- LiI(100) covered by La4O4Se3(100): r²SCAN+rVV10 work of separation 0.558 J/m², shortest distance across 1.86 Å, interface dipole -0.317 eV
- RbNdSe2(10-14) covered by tetragonal MoO2(100): r²SCAN+rVV10 (remark: this method failed a lab check: work of separation) work of separation 0.737 J/m²
- Zr2Si(101) covered by Cu3Au(100): r²SCAN+rVV10 work of separation 3.52 J/m², shortest distance across 2.31 Å, contact potential 1.22 eV
- NaMgAs(001) covered by SiS2(010): r²SCAN+rVV10 work of separation 0.190 J/m², shortest distance across 2.86 Å, interface dipole 0.326 eV
- ThIr5(0001) covered by Sm(0001): r²SCAN+rVV10 work of separation 5.15 J/m², shortest distance across 2.73 Å, contact potential -2.03 eV
- K3AuO(110) covered by BeSe(110): r²SCAN+rVV10 work of separation 0.278 J/m², shortest distance across 3.39 Å, interface dipole 1.59 eV
- TiB(210) covered by Pt(100), coincidence cell 2: r²SCAN+rVV10 work of separation 5.62 J/m², shortest distance across 2.08 Å, contact potential 1.49 eV
- Fm-3m Al(100) on Pnma BeAl2O4(100): r²SCAN+rVV10 (remark: this method failed a lab check: work of separation) work of separation 1.70 J/m²
- BaZrO3(100) covered by BaS(100): r²SCAN+rVV10 work of separation 1.04 J/m², shortest distance across 2.64 Å, interface dipole 0.275 eV
- MgAl2C2(10-11) covered by CaO(100), coincidence cell 2: r²SCAN+rVV10 work of separation 1.69 J/m², shortest distance across 1.86 Å, interface dipole -1.79 eV
- BaCu2Se2(001) covered by LaCuOSe(101): r²SCAN+rVV10 work of separation 1.46 J/m², shortest distance across 2.03 Å, interface dipole -0.713 eV
- MgTe(10-10) covered by In6S7(001): r²SCAN+rVV10 work of separation 0.312 J/m², shortest distance across 2.57 Å, interface dipole -0.379 eV
- bcc W(110) covered by VTc(110), coincidence cell 2: r²SCAN+rVV10 work of separation 5.86 J/m², shortest distance across 2.50 Å, contact potential -0.199 eV
- Fm-3m Th(111) on 4H SiC(0001)B, fit 2: r²SCAN+rVV10 (remark: this method failed a lab check: work of separation) work of separation 3.98 J/m²
- I4/mmm TiAl3(112) on Ia-3 Gd2O3(110): r²SCAN+rVV10 (remark: this method failed a lab check: work of separation) work of separation 1.21 J/m²
- La2SiO5(10-1) covered by AlB2-type YSi2(10-10): r²SCAN+rVV10 (remark: this method failed a lab check: work of separation) work of separation 0.808 J/m²